{"compound": "α-cristobalite SiO2(101) with 4.9 single silanols per nm²", "system": "band of the antisymmetric Si-C stretch of CH3 bonded to Si (mixed with the rock of CH3 bonded to Si; skeletal bend at Si bonded to two C, N and O; one mode per cell) at the reacting site after the step O-H* + SiMe3(NEt2) → O-SiMe2(NEt2)* + CH4, 1.6 nm² cell", "method": "PBEsol", "remark": "the product may have lower forms", "mean bond distance of the stretching bonds [Å]": 1.859}